AgBO2 (Cc) / r2SCAN meta-GGA / mean atomic volume: 14.3 Å³/atom
tetragonal CuAgCdSiTe₄ (I4̄, no. 82) / PET-OMat-S (machine-learned potential) / B_0: 43 GPa